DFT results

We ran r²SCAN on BaPd5Ga2 (Immm) and found that its occupation n_4p per Ga atom is 2.1 and its occupied Ga 4p band centre relative to EF is -3.52 eV.
We ran HSE on InAlSe2 (C2/c) and found that its theoretical direct gap Eg^dir is 0.98 eV and its theoretical electronic band gap Eg with SOC included is 0.56 eV.